Computed values

At the detailed balance with unit sticking on optB88-vdW//rev-vdW-DF2 level, ZrCl4/D0_23-ZrAl3(110) (Al-terminated) (remark: the same calculation in rev-vdW-DF2 missed its lab check on binding energies) shows a log10 of the rate constant for desorption in s⁻¹ at 200 °C of -7.7, a log10 of the rate constant for desorption in s⁻¹ at 300 °C of -3.3 and a log10 of the rate constant for desorption in s⁻¹ at 400 °C of -0.3.

According to PBEsol on rescaled r²SCAN geometries, nitrogen trapped by the platinum vacancy in PtAl2 (Fm-3m) (N next to 4 Al) (remark: not checked against measurements; the lowest interstitial has a host atom off its site, which may take a high barrier to reach; in the undisturbed crystal it would dissolve less, bind to vacancies much more strongly and perhaps move faster) has a ZPE-uncorrected E_bind(N_i–vacancy) with attraction taken as positive of 1.58 eV and a vacancy trap binding energy for the nitrogen interstitial (attraction positive, r2SCAN ZPVE included) of 1.59 eV.

At the ωB97M-V//r²SCAN+rVV10 level, NH2 adsorbed on Ge(111), with one H on each top Ge atom (coverage 0.80 per nm², intact) (remark: not checked against measurements; at best metastable, as a reacted form is lower in r2SCAN+rVV10; a bond of the surface opens) shows an adsorption energy (negative if bound) of -0.83 eV.

At the HSE06 level, HfO2 in the tetragonal P42/nmc phase with 6.25% lanthanum and 6.25% vanadium substitution on the cation sublattice (stress-free, one quasi-random Hf28La2V2O64 cell) (remark: not checked against measurements; the tetragonal cell is distorted, and is tetragonal only on average; the cell is held, and may deform if free) shows a tr(ε_∞)/3 of 4.48.

According to PBEsol ΔSCF on r²SCAN geometries, an O atom (bonded to 1 Ti at 1.87 Å and 2 Zr at 2.12 to 2.22 Å; 2.8 Å from the defect's centre; 1.9 Å into the amorphous ZrO2 from the electrode's outer plane) at F on O's site (1.9 Å into the amorphous ZrO2 from the electrode's outer plane) in a stack of TiN(001)/a-ZrO2/TiN(001) MIM structure with 5.2 added oxygen atoms per nm² (remark: atoms' shifts narrowly missed their lab check; one small model of the interface; the shift's zero is unsure by a few tenths of an eV) has an E_B(O 1s) − ⟨E_B⟩(O 1s in defect-free amorphous ZrO2, 3–5.5 Å from the metal) of 0.00 eV, an O 1s ΔBE, initial-state part (ref. mean line 3–5.5 Å from the metal in defect-free a-ZrO2) of 0.33 eV and a total minus initial-state O 1s binding-energy shift, both referenced to the average 3–5.5 Å from the metal in amorphous ZrO2 without the defect of -0.33 eV.

According to LDA, a 6-layer stack of WS2 in AbA BcB CaC AbA CaC AbA stacking (sites lettered from the bottom, anions in capitals) (remark: not checked against measurements; the LDA lacks long-range dispersion) has an interlayer binding energy E_b per interface of 12.09 meV/Å^2.

According to ωB97M-V//ωB97X-D3(BJ), the gas-phase reaction of Ni(CO)3 with HF giving the oxidative-addition product NiHF(CO)3 (remark: this method missed its lab check on transition metals' reaction enthalpies; the path may end in a higher isomer of the product) has a heat of reaction ΔH at 298 K of 82.6 kJ mol⁻¹, a ΔG of reaction at 100 °C and 1 bar of 130.6 kJ mol⁻¹, a ΔG of reaction at 200 °C and 1 bar of 143.9 kJ mol⁻¹, a ΔG of reaction at 300 °C and 1 bar of 157.2 kJ mol⁻¹ and a ΔG of reaction at 400 °C and 1 bar of 170.4 kJ mol⁻¹.

At the RPBE ΔSCF on r²SCAN+rVV10 geometries level, a surface Co atom (bonded to 2 H and 9 Co; 0.1 Å above the adsorbate-free surface's top heavy atom) beside the adsorbed product of the step H2 → H* + H* (H2 dissociates at a bond to H) on bare Co(0001) (coverage 1.19 per nm²) (remark: the product may have lower forms; about the mean of a spin-split line) shows a ΔE_B(Co 2p3/2) relative to the substrate line of -0.15 eV.